{"formula": "RbHfON", "sg": "Pbca", "xc": "r2SCAN+rVV10", "enthalpy of formation [eV per atom]": -2.1}
{"formula": "TaOI₂", "sg": "C2/m", "xc": "rev-vdW-DF2", "enthalpy of formation [eV per atom]": -1.4}
{"formula": "NiRu3Os6Cu6Zn2H2", "sg": "P3m1", "xc": "r²SCAN", "enthalpy of formation [eV per atom]": 0.0}
{"formula": "Sr₇Ag₂₄BeF₄₈", "sg": "P1", "xc": "r²SCAN", "enthalpy of formation [eV per atom]": -2.1}
{"formula": "Mg₃Ag₅", "sg": "Pmma", "case": "without spin polarization", "xc": "r²SCAN", "enthalpy of formation [eV per atom]": -0.2}
{"formula": "Cs2Gd5Au2As5", "sg": "I4/mmm", "xc": "r²SCAN", "enthalpy of formation [eV per atom]": -1.2}
{"formula": "NaSr5Mn6O18", "sg": "Cmc21", "xc": "r²SCAN", "enthalpy of formation [eV per atom]": -2.5}
{"formula": "Mn₄Pd₉In₃", "sg": "I4/mmm", "xc": "r²SCAN", "enthalpy of formation [eV per atom]": -0.5}